Computed values

According to r2SCAN+rVV10, tetragonal BiCu2GaSe4 (I-42m, tetragonal) has a ΔE_f of -0.36 eV atom⁻¹.
At the r2SCAN level, orthorhombic YSc2S4 (Cmcm, orthorhombic) shows a mean net atomic charge of Y from Bader analysis of 2.00 e, a mean net atomic charge of Sc from Bader analysis of 1.78 e and a mean net atomic charge of S from Bader analysis of -1.39 e.
According to r2SCAN+U, orthorhombic Mg14NiCoO16 (Pmmm, orthorhombic) has a formation energy relative to the convex hull of 0.0 meV per atom and a calculated density of 3.98 g/cm3.
According to r2SCAN, orthorhombic Li2CdSiO4 (Pmn2_1, orthorhombic) has a hole effective mass along the c axis of 1.2 m_0, an effective mass of holes in the a direction of 4.0 m_0 and a hole mass along the b-axis of 16 m_0.
According to r2SCAN, Ra2PdAmO6 (Fm-3m) has a modulus of the Pd atomic spin moment with SO coupling of 0.18 μ_B, a modulus of the Am atomic spin moment with SO coupling of 4.24 μ_B and a net μ_spin (SOC) of 4.82 μB per formula unit.
According to r2SCAN, monoclinic Pt5In2S6 (P2_1/c, monoclinic) has a Pt 5d electron count per atom (filled states) of 8.6, an occupied Pt 5d band center relative to the valence band maximum of -3.77 eV, an In 5s electron count per atom (filled states) of 1.7, an occupied In 5s band center relative to the valence band maximum of -4.04 eV, an In 5p electron count per atom (filled states) of 1.2 and a S 3p electron count per atom (filled states) of 4.4.
According to r2SCAN, monoclinic Zr6ON5 (C2/m, monoclinic) has a ⟨V_Bader⟩(Zr) of 11.8 Å3, a ⟨V_Bader⟩(O) of 11.9 Å3 and a ⟨V_Bader⟩(N) of 12.5 Å3.
At the r2SCAN level, orthorhombic NbRh6Zn5 (Cmmm, orthorhombic) shows a reflectance trough wavelength of 580 nm and a R_min at the reflectivity dip of 52 %.
According to r2SCAN, triclinic C3H3O2N4I (P-1, triclinic) has a r2SCAN band gap without spin-orbit coupling of 2.19 eV.
At the r2SCAN level, tetragonal Hf4ZrCu (P4/mmm, tetragonal) shows a theoretical band gap with SOC of 0.00 eV.
According to r2SCAN, rhombohedral LaPdCuAu (R3m, rhombohedral) has a principal component of the electric field gradient at the lanthanum site of -7.96 ×10²¹ V/m², an electric field gradient asymmetry η at the lanthanum nucleus of 0.00, a La quadrupolar coupling magnitude of 39.7 MHz, a highest NQR transition frequency for La of 8.50 MHz, a principal component of the electric field gradient at the palladium site of 8.44 ×10²¹ V/m² and an electric field gradient asymmetry η at the palladium nucleus of 0.00.
At the r2SCAN level, MnBe12 (I4/mmm) shows a L* (CIELAB colour) of 74, a CIELAB a* of 1, a b* value of -2 and a C*_ab of 3.
According to r2SCAN, rhombohedral Y8Ge3PS4 (R-3m, rhombohedral) has a Re(ε) at 633 nm of 5.3 and an imaginary part of the dielectric constant at a wavelength of 633 nm of 9.7.
At the r2SCAN level, monoclinic Sc8CuGa2 (C2/m, monoclinic) shows a total magnetic moment per atom of 0.00 Bohr magnetons per atom.
According to r2SCAN, tetragonal W2CrMn5B2 (P4/mbm, tetragonal) has a highest spin moment in any atom-centred sphere of 2.41 μ_B, a mean spin splitting ⟨ΔE_s⟩ of the filled bands (topmost 1 eV) of 0.027 eV and an average spin splitting within 1 eV above the conduction band minimum of 0.024 eV.
According to r2SCAN, tetragonal Sc3ZrGa12 (P4/mmm, tetragonal) has a principal component of the electric field gradient at the zirconium site of -0.96 ×10²¹ V/m², an electric field gradient asymmetry η at the zirconium nucleus of 0.00, a Zr quadrupolar coupling magnitude of 4.09 MHz and a highest NQR transition frequency for Zr of 1.23 MHz.
According to r2SCAN+U, monoclinic BaCaCrF7 (P2/c, monoclinic) has an effective density of states for holes at T = 300 K of 1.4e+21 per cm³, an E(VB) − E(VB−1) in the spin channel of the valence-band maximum of 0.00 eV and an energy separation between the spin-up and spin-down valence-band maxima of 1.70 eV.
At the r2SCAN+rVV10 level, monoclinic CaB5O8(OH)·H2O (P2_1/c, monoclinic) shows a theoretical direct gap E_g^dir of 6.12 eV.
At the r2SCAN level, PdAu2Zn2 (R-3m) shows a plasma frequency of 6.70 eV, a root-mean-square Fermi velocity of 11.3 ×10⁵ m/s, a bulk resistivity × electron mean free path of 13.2 ×10⁻¹⁶ Ω m², a lowest plasma frequency ω_p of 5.01 eV, a maximum Drude plasma frequency of 7.40 eV and a resistivity–mean free path product along the best axis of 11.1 ×10⁻¹⁶ Ω m².
At the r2SCAN level, alpha-Li2O shows an incompressibility of 87 GPa. In experiments on it, the bulk modulus is 90 GPa (anti-fluorite).
At the r2SCAN level, monoclinic CoRhSe4 (P2_1/c, monoclinic) shows a Co 3d electron count per atom (filled states) of 7.8, an occupied Co 3d band center relative to the Fermi level of -2.12 eV, a Rh 4d electron count per atom (filled states) of 8.0, an occupied Rh 4d band center relative to the Fermi level of -3.56 eV, a Se 4p electron count per atom (filled states) of 4.3 and an occupied Se 4p band center relative to the Fermi level of -4.82 eV.
According to r2SCAN, CrZn8 (I4/mmm) has a saturation magnetization of 0.33 T and a spin polarization ratio at the Fermi level of -2 %.
At the r2SCAN level, monoclinic Sr2Cu2S3 (C2/m, monoclinic) shows an atomic volume of 22.4 Å^3/atom.
At the r2SCAN level, triclinic Ti4Ta2Nb2W (P-1, triclinic) shows a Ti 3d PDOS at E_F (states/eV/Ti atom) of 1.37, a Ta 5d PDOS at E_F (states/eV/Ta atom) of 0.94, a Nb 4d PDOS at E_F (states/eV/Nb atom) of 1.21 and a W 5d PDOS at E_F (states/eV/W atom) of 0.52.